| Compound | Space group | Case | Functional | Remark | Result |
|---|---|---|---|---|---|
| AlWO5 | P21/c | - | r2SCAN+rVV10 | the magnetic order is undecided | magnetization M 0.1 μ_B/atom |
| tetragonal Mn2Cr3 | I4/mmm | double counting: fixed, bands: r2scan, kelvin: 600 | r2SCAN+DMFT at 600 K with a fixed double counting, paramagnetic | - | Eg (DMFT, paramagnetic) 0.0 eV |
| monoclinic GaBiO3 | Pc | - | r2SCAN+rVV10 | - | volume per atom 13 Å³/atom |
| inverse spinel Ga2FeO4 | Imma | - | r2SCAN+U | - | formation energy from the elements -2.0 eV/atom |
| monoclinic BiIn2BaSb | P2/m | (110) face | r2SCAN+rVV10 | - | surface energy 0.5 J/m2 |
| triclinic CrMnO3 | P-1 | - | r2SCAN+U | - | volume per atom 10 Å³/atom |
| Rh(BF4)F2 | P-1 | - | r2SCAN+rVV10 | - | magnetization M 0.0 μ_B/atom |
| CrB-type MoB | - | - | r2SCAN | - | magnetization M 0.0 μ_B/atom |
| Y3CuO5 | P63/mmc | - | r2SCAN | - | mass per unit volume 5.17 g cm⁻³; energy relative to competing phases 232 meV/atom; atomization energy per atom 6.46 eV/atom |
| monoclinic Nb5Si2 | C2/c | - | r2SCAN | - | formation energy from the elements -0.4 eV/atom |
| monoclinic SnPdNi2O5 | Pm | - | r2SCAN+U+rVV10 | - | theoretical electronic band gap 0.0 eV |
| YBiIrSe5 | P21/m | - | r2SCAN+rVV10 | - | formation energy from the elements -0.9 eV/atom |
| orthorhombic Al2IrMn3 | Amm2 | - | r2SCAN | - | mass per unit volume 8.12 g cm⁻³; atomization energy per atom 4.44 eV/atom; DOS at the Fermi level 0.40 per eV per atom |
| Ca3NbO5 | P21 | - | r2SCAN | - | magnetization M 0.0 μ_B/atom |
| tetragonal AlAgV2 | P4/nmm | - | r2SCAN | - | highest magnetic moment on any atom 1.92 μ_B; volume magnetization μ0M 0.00 T; unsigned degree of spin polarisation at EF 0.00 % |
| hexagonal Rh3Sc3SiS2 | P-62m | - | r2SCAN | - | shear modulus G 57 GPa; E-modulus 153 GPa |